Compound & System & Theory & Remark & Result \\
\hline
SiO$_2$(101) (α-cristobalite, single SiOH: 4.9 nm⁻²) & O atom (in a molecule with no bond to the surface; bonded to P; accepting 2 H bonds from O) of intact adsorbed BuPO3H2, surface coverage 0.61 nm⁻² & r2SCAN ΔSCF on r2SCAN+rVV10 geometries & its lab check passed, but had no case like this & core-level O 1s binding energy (from the vacuum level of the adsorbate-free surface, calibrated to one measured line) 536.91 eV; core-level O 1s binding-energy shift (relative to the substrate's own line) -1.06 eV; initial-state part of the O 1s shift (relative to the substrate's own line) -0.87 eV; final-state (screening) part of the O 1s shift (relative to the substrate's own line) -0.19 eV \\
hydroxylated monoclinic HfO$_2$(001) surface (7.6 bridging OH/nm²) & surface O atom (bonded to H and 2 Hf, and to Hf of the adsorbate; level with the adsorbate-free surface's top heavy atom) beside the adsorbed product of the step O-H* + Hf(NEtMe)4 → O-Hf(NEtMe)3* + HNEtMe, surface coverage 0.95 nm⁻² & PBEsol ΔSCF on r2SCAN+rVV10 geometries & its lab check passed, but had no case like this; the product may have lower forms & core-level O 1s binding energy (from the vacuum level of the adsorbate-free surface, calibrated to one measured line) 537.22 eV; core-level O 1s binding-energy shift (relative to the substrate's own line) 1.82 eV \\
clean α-Al$_2$O$_3$(0001) surface & surface O atom (bonded to 3 Al, and to W of the adsorbate; 0.1 Å above the adsorbate-free surface's top heavy atom) beside intact adsorbed W(NtBu)2(NMe2)2, surface coverage 0.73 nm⁻² & r2SCAN ΔSCF on r2SCAN+rVV10 geometries & its lab check passed, but had no case like this & core-level O 1s binding energy (from the vacuum level of the adsorbate-free surface, calibrated to one measured line) 535.64 eV; core-level O 1s binding-energy shift (relative to the substrate's own line) 0.30 eV; initial-state part of the O 1s shift (relative to the substrate's own line) 0.66 eV; final-state (screening) part of the O 1s shift (relative to the substrate's own line) -0.36 eV \\